freestanding HfO2 membrane with (001) faces and 6 cation layers, derived from the polar oIII polymorph (Pca2_1), polar axis ∥ c, 1×2 cell (52 Å²), F⁻ added on the (+) face and O→F substitution on the (−) face, 3 each per cell by r²SCAN+rVV10 (remark: not checked against measurements) -> energy of the crystal that it was cut from relative to the bulk monoclinic (P21/c) phase 44.8 meV per cation